Computed values

According to DFT (r2SCAN), a (0001) slab of hafnium indium boride (HfInB) (space group P-3m1) has a surface energy of 0.36 J/m².
At the DFT (r2SCAN) level, a (101) slab of dysprosium scandium sulfide (DyScS3) (space group Pnma) shows a surface energy of 0.78 J/m².
At the r2SCAN+rVV10 level, the (100) surface of ZrRhGe (space group Pnma) shows a surface energy of 2.47 J/m².
At the DFT-PBE level, the (100) surface of Ni2ZrSn (space group Fm-3m) (no spin) shows a surface energy of 1.73 J/m².
At the r2SCAN+rVV10 level, a (0001)-oriented K4TeI2 surface (space group P-3m1) shows a surface energy of 0.04 J/m².
According to r2SCAN+rVV10, the (010) surface of BC2N (space group Amm2) has a surface energy of 0.22 J/m².
According to r2SCAN+rVV10, a (10-17)-oriented PbGeTe2 surface (space group R3m) has a surface energy of 0.37 J/m².
At the DFT (r2SCAN) level, a (0001) slab of titanium lead oxide (Ti2Pb2O) (space group P-3m1) shows a surface energy of 0.08 J/m².
According to DFT (r2SCAN), a (10-11) slab of strontium rhodium germanide (Sr2Rh3Ge) (space group R-3m) has a surface energy of 1.02 J/m².
According to r2SCAN+rVV10, a (10-14)-oriented anti-CdCl2-type Cs2O surface has a surface energy of 0.23 J/m².
At the DFT-PBE level, a (0001) slab of sodium tantalum selenide (Na2Ta3Se6) (space group P-62m) shows a surface energy of 0.33 J/m².
According to DFT (r2SCAN), a (11-20) slab of yttrium aluminum silicide (YAl2Si2) (space group P-3m1) has a surface energy of 1.17 J/m².
According to DFT-PBE, a (331) slab of ThAu2In intermetallic (space group Fm-3m) has a surface energy of 0.97 J/m².
According to r2SCAN+rVV10, a (001)-oriented ThGeSe surface (space group P21/m) has a surface energy of 0.59 J/m².
According to DFT (r2SCAN), a (11-20)-oriented rhombohedral AlSmO3 surface has a surface energy of 1.57 J/m².
According to DFT (r2SCAN), the (013) surface of La2Ru2Al (space group Immm) has a surface energy of 0.99 J/m².